DFT results

compound & symmetry & method & result \\
\hline
BaRu$_2$C$_2$ & Fddd, No. 70 & DFT-r2SCAN & Ru NQCC (absolute value) 71.3 MHz; Ru NQR frequency ν$_{NQR}$ (highest line) 19.9 MHz; principal component of the electric field gradient at the carbon site 1.44 ×10²¹ V/m²; η of the EFG at C 0.79 \\
SrGeMoO$_5$ & C2/c, No. 15 & r2SCAN+U & Ge NQCC (absolute value) 9.37 MHz; Ge NQR frequency ν$_{NQR}$ (highest line) 1.56 MHz; principal component of the electric field gradient at the molybdenum site 12.5 ×10²¹ V/m²; η of the EFG at Mo 0.75; Mo NQCC (absolute value) 6.65 MHz; Mo NQR frequency ν$_{NQR}$ (highest line) 1.83 MHz \\
Mn$_2$ZnGa$_2$ & C2/m, No. 12 & DFT-r2SCAN & Zn NQCC (absolute value) 24.1 MHz; Zn NQR frequency ν$_{NQR}$ (highest line) 7.14 MHz; principal component of the electric field gradient at the gallium site -6.25 ×10²¹ V/m²; η of the EFG at Ga 0.17; Ga NQCC (absolute value) 25.8 MHz; Ga NQR frequency ν$_{NQR}$ (highest line) 13.0 MHz \\
Ba$_2$Sn$_3$Bi$_2$ & C2/m, No. 12 & r2SCAN+rVV10 & Bi NQCC (absolute value) 617 MHz; Bi NQR frequency ν$_{NQR}$ (highest line) 94.9 MHz \\
CaMg$_2$SbN & P4/mmm, No. 123 & DFT-r2SCAN & Mg NQCC (absolute value) 19.6 MHz; Mg NQR frequency ν$_{NQR}$ (highest line) 5.88 MHz; principal component of the electric field gradient at the antimony site 18.2 ×10²¹ V/m²; η of the EFG at Sb 0.00; Sb NQCC (absolute value) 239 MHz; Sb NQR frequency ν$_{NQR}$ (highest line) 71.8 MHz \\
Rb$_2$KMg$_2$F$_7$ & I4/mmm, No. 139 & DFT-r2SCAN & K NQCC (absolute value) 0.039 MHz; K NQR frequency ν$_{NQR}$ (highest line) 0.020 MHz; principal component of the electric field gradient at the magnesium site -0.43 ×10²¹ V/m²; η of the EFG at Mg 0.00; Mg NQCC (absolute value) 2.08 MHz; Mg NQR frequency ν$_{NQR}$ (highest line) 0.625 MHz \\
La2Zr2O7 & Fd-3m & DFT-r2SCAN & Zr NQCC (absolute value) 48.3 MHz; Zr NQR frequency ν$_{NQR}$ (highest line) 14.5 MHz \\
La$_2$Ni$_3$Ir & R$\bar{3}$m, No. 166 & DFT-r2SCAN & Ni NQCC (absolute value) 11.4 MHz; Ni NQR frequency ν$_{NQR}$ (highest line) 6.24 MHz \\
SrMnIrO6 & P312 & r2SCAN+U & Mn NQCC (absolute value) 9.11 MHz; Mn NQR frequency ν$_{NQR}$ (highest line) 2.73 MHz; principal component of the electric field gradient at the oxygen site 5.53 ×10²¹ V/m²; η of the EFG at O 0.93; O NQCC (absolute value) 3.42 MHz; O NQR frequency ν$_{NQR}$ (highest line) 0.916 MHz \\
BaPt$_2$BiSb & P2$_1$/m, No. 11 & r2SCAN+rVV10 & Bi NQCC (absolute value) 130 MHz; Bi NQR frequency ν$_{NQR}$ (highest line) 21.6 MHz; principal component of the electric field gradient at the antimony site -17.9 ×10²¹ V/m²; η of the EFG at Sb 0.36; Sb NQCC (absolute value) 235 MHz; Sb NQR frequency ν$_{NQR}$ (highest line) 68.7 MHz \\
NiCu$_3$Al$_2$ & Cmmm, No. 65 & DFT-r2SCAN & Al NQCC (absolute value) 1.40 MHz; Al NQR frequency ν$_{NQR}$ (highest line) 0.416 MHz \\
CsKEu2Bi2 & P4mm & r2SCAN+rVV10 & K NQCC (absolute value) 0.557 MHz; K NQR frequency ν$_{NQR}$ (highest line) 0.278 MHz; principal component of the electric field gradient at the europium site 4.53 ×10²¹ V/m²; η of the EFG at Eu 0.06; Eu NQCC (absolute value) 99.0 MHz; Eu NQR frequency ν$_{NQR}$ (highest line) 29.7 MHz \\